Calculations on gold copper oxide (Au3Cu5O4) (C2) with PBEsol yield a ΔE_f of -0.2 eV/atom.

Calculations on Zn2PbGeO6 (R3) with PBEsol yield a ΔE_f of -1.4 eV/atom.

With MACE-MPA-0 (machine-learned potential), we obtain for GeSiC2 (P3m1) (remark: doubtful: it relaxed to a cell whose proportions differ from the given one's by over 8%) a ΔE_f of 0.6 eV/atom.

With LDA, we obtain for HfSiC2 (P-4m2) a ΔE_f of 0.0 eV/atom.

Calculations on lutetium cobalt germanide (Lu2Co12Ge7) (P-6) with PBE yield a ΔE_f of -0.3 eV/atom.

With PET-OMat-S (machine-learned potential), we obtain for hafnium vanadium germanide (HfVGe2) (R-3m) a ΔE_f of -0.2 eV/atom.

Calculations on Ge3Si (P-4m2) with PET-OMAD-S (machine-learned potential) yield a ΔE_f of 0.0 eV/atom.

With r²SCAN, we obtain for manganese tantalum niobium oxide (MnTa2NbO8) (Imm2) (remark: not the ground state; doubtful: it includes the strain energy of another functional's geometry) a ΔE_f of -2.8 eV/atom.